| formula | symmetry | case | functional | remark | result |
|---|---|---|---|---|---|
| (0 0 1) NiAu2 surface | #12 | 6.7 Å film | HISS | - | electronic DOS in a window of about ±0.2 eV centered on the Fermi energy 0.217 states/eV per atom; DOS spin polarization near EF -3.12 %; largest local magnetic moment (spin contribution) 0.987 μ_B |
| (1 0 0) Ag3Al surface | #12 | 4.0 Å film | DFT (LDA) | doubtful: the cells may differ in a second way, such as a distortion that only some of them made, so their differences needn't come from the stated change | electronic DOS in a window of about ±0.2 eV centered on the Fermi energy 0.303 states/eV per atom |
| Pt8Al | - | thin (100)-oriented layer, about 8 Å thick ({110} on the underlying cubic axes), with Cu for the outermost Pt | DFT-r2SCAN | - | electronic DOS in a window of about ±0.2 eV centered on the Fermi energy 0.542 states/eV per atom |
| YGe | #62 | - | r²SCAN+rVV10 | - | electronic DOS in a window of about ±0.2 eV centered on the Fermi energy 0.420 states/eV per atom |
| Sr2Ag | - | thin (101)-oriented layer, about 10 Å thick, with Ba for the outermost Sr | optB88-vdW | - | electronic DOS in a window of about ±0.2 eV centered on the Fermi energy 0.942 states/eV per atom |
| Hf4InC2Sb | - | thin (11-20)-oriented layer, about 8 Å thick (on the ordered crystal's own axes), with As for the outermost Sb | DFT-PBEsol | - | electronic DOS in a window of about ±0.2 eV centered on the Fermi energy 0.528 states/eV per atom |
| (1 0 0) YMn2GeSi surface | #107 | 3.9 Å film | DFT-r2SCAN | doubtful | electronic DOS in a window of about ±0.2 eV centered on the Fermi energy 0.572 states/eV per atom |
| (11-20) CaPtAs surface | #187 | 6.3 Å film | DFT-r2SCAN | - | electronic DOS in a window of about ±0.2 eV centered on the Fermi energy 0.730 states/eV per atom |
| Co2Pd3 | R-3m | (10-11) surface, 4.6 Å film | DFT-r2SCAN | - | electronic DOS in a window of about ±0.2 eV centered on the Fermi energy 1.001 states/eV per atom; DOS spin polarization near EF -57.34 %; largest local magnetic moment (spin contribution) 2.173 μ_B |
| MgZr2Au3 | - | thin (101)-oriented layer, about 12 Å thick ({301} on the underlying tetragonal axes), with Hg for the outermost Au | optPBE-vdW | - | electronic DOS in a window of about ±0.2 eV centered on the Fermi energy 0.822 states/eV per atom |
| Hf3Rh2CuGaAl2 | Amm2 | (010) surface, 6.2 Å film | r²SCAN+SOC | doubtful | electronic DOS in a window of about ±0.2 eV centered on the Fermi energy 0.796 states/eV per atom |
| (0 0 1) VW4Si10 surface | #69 | 11.3 Å film | HISS | - | electronic DOS in a window of about ±0.2 eV centered on the Fermi energy 0.310 states/eV per atom |